First-principles data

At the PET-OMAD-S+D3(BJ) (machine-learned potential) level, YAgS2 [#12] shows an atomic volume of 21.3 A^3/atom.

At the DD-RSH-CAM level, Na substituting for Mg in Mg2AgAlS4 [I-42m] (1 in 10) shows a theoretical largest E_g near the Fermi energy of 3.519 eV, a theoretical HOMO-LUMO energy gap ΔE_HL of 0.457 eV, a total spin magnetic moment of the cell of 1 μB and a largest atomic spin magnetic moment of 0.080 μB.